According to PBEsol+DMFT, CoNi₃ (No. 59) has a calculated band gap of 0.00 eV.